Simulation summary

Q: What does DFT-LDA give for TiRuCN (I-4m2)?
A: The electronic DOS in a window of about ±0.2 eV centered on the Fermi energy is 0.680 states/eV per atom.

Q: What does HSE give for AuPd2In (P4/mmm)?
A: The electronic DOS in a window of about ±0.2 eV centered on the Fermi energy is 0.170 states/eV per atom and the average band velocity magnitude at EF is 7.048 10⁵ m/s.

Task: estimate the DFT-LDA result for CrCo3 (Pm-3m).
Answer: electronic DOS in a window of about ±0.2 eV centered on the Fermi energy 1.401 states/eV per atom and average band velocity magnitude at EF 2.205 10⁵ m/s

Q: What does HSE give for NbVFe (Imma) ((010) in-plane biaxial strain of -1.2%)?
A: The electronic DOS in a window of about ±0.2 eV centered on the Fermi energy is 0.463 states/eV per atom, the strain-induced change in total energy is 5.877 meV per atom and the mean biaxial stress (tension positive) is -5.872 GPa.

Task: estimate the r2SCAN+rVV10 result for La2NiZn (Fm-3m).
Answer: electronic DOS in a window of about ±0.2 eV centered on the Fermi energy 0.760 states/eV per atom and average band velocity magnitude at EF 4.334 10⁵ m/s

Q: What does GGA-PBEsol give for BaGeN2 (P4/nmm)?
A: The electronic DOS in a window of about ±0.2 eV centered on the Fermi energy is 0.283 states/eV per atom, the GH is 32.31 GPa, the polycrystalline Young's modulus (Hill) is 88.32 GPa, the c11 is 158.4 GPa, the c12 is 154.9 GPa and the c13 is 51.80 GPa.

Task: estimate the MS-B86bl result for NbTiS3Te (P3m1).
Answer: electronic DOS in a window of about ±0.2 eV centered on the Fermi energy 0.666 states/eV per atom

Q: What does r2SCAN+rVV10 give for W2Cr3Si (Amm2)?
A: The electronic DOS in a window of about ±0.2 eV centered on the Fermi energy is 0.614 states/eV per atom.